Computed values

RbTlWBr6 (space group P-31c) / r2SCAN+U+rVV10 / total magnetic moment per atom: 0.22 μB/atom
Na2Pb2OsO6 (space group C2/m) / r²SCAN / total magnetic moment per atom: 0.18 μB/atom
KCoTiO4 (space group I-4) / r2SCAN+U / total magnetic moment per atom: 0.00 μB/atom
TaNi9As2 (space group P4/mmm) / r²SCAN / total magnetic moment per atom: 0.16 μB/atom
NH4FeMo2O8 (space group Pnma) / r2SCAN+U / total magnetic moment per atom: 0.00 μB/atom
C11H18EuI2N4O3 (space group P-1) / r2SCAN+rVV10 / total magnetic moment per atom: 0.18 μB/atom
YMgFe4 (space group F-43m) / r²SCAN / total magnetic moment per atom: 1.52 μB/atom
Ba2YNi3O7 (space group Pmmm) / r2SCAN+U / total magnetic moment per atom: 0.00 μB/atom
RbWF6 (space group P-1) / r2SCAN+U / total magnetic moment per atom: 0.12 μB/atom
BaCoF5 (space group P2_12_12_1) / r2SCAN+U / total magnetic moment per atom: 0.00 μB/atom
Mg14CoZn (space group Amm2) / r²SCAN / total magnetic moment per atom: 0.09 μB/atom
MgUF5 (space group C2/c) / r2SCAN+U / total magnetic moment per atom: 0.43 μB/atom
Li8Rh4O11 (space group P1) / r²SCAN / total magnetic moment per atom: 0.17 μB/atom
Au2MnIn (space group P2/m) / r²SCAN / total magnetic moment per atom: 1.08 μB/atom
Mn2Rh5AlB2 (space group P4/mbm) / r²SCAN / total magnetic moment per atom: 0.00 μB/atom
ScCo4Al8 (space group I4/mmm) / r²SCAN / total magnetic moment per atom: 0.00 μB/atom
C5H9N2O8Yb (space group C222_1) / r2SCAN+rVV10 / total magnetic moment per atom: 0.04 μB/atom
GaCrWO6 (space group P4_2nm) / r2SCAN+U / total magnetic moment per atom: 0.00 μB/atom
Y5CoTe2 (space group Pnma) / r2SCAN+rVV10 / total magnetic moment per atom: 0.00 μB/atom
K2BaMnV2O8 (space group P-3m1) / r2SCAN+U / total magnetic moment per atom: 0.36 μB/atom
CaCePd2P2 (space group P-3m1) / r²SCAN / total magnetic moment per atom: 0.00 μB/atom
SrVCoP2 (space group I-4m2) / r²SCAN / total magnetic moment per atom: 0.00 μB/atom
Rb2NaCdF6 (space group Fm-3m) / r²SCAN / total magnetic moment per atom: 0.10 μB/atom
CeYO2I2 (space group P4mm) / r2SCAN+rVV10 / total magnetic moment per atom: 0.00 μB/atom
SrCoF6 (space group C2/m) / r2SCAN+U / total magnetic moment per atom: 0.00 μB/atom
GdNiGe3 (space group Cmmm) / r²SCAN / total magnetic moment per atom: 0.00 μB/atom
FeIr2Al4 (space group R-3m) / r²SCAN / total magnetic moment per atom: 0.34 μB/atom
MnFeGa (space group Pnma) / r²SCAN / total magnetic moment per atom: 1.91 μB/atom
K3Fe2Cl8 (space group P-1) / r2SCAN+U+rVV10 / total magnetic moment per atom: 0.00 μB/atom
Li2NiP2O7 (space group P21) / r2SCAN+U / total magnetic moment per atom: 0.00 μB/atom
Tl2WCl6 (space group I4/mmm) / r2SCAN+U+rVV10 / total magnetic moment per atom: 0.00 μB/atom
CrPt6Cu5 (space group Immm) / r²SCAN / total magnetic moment per atom: 0.00 μB/atom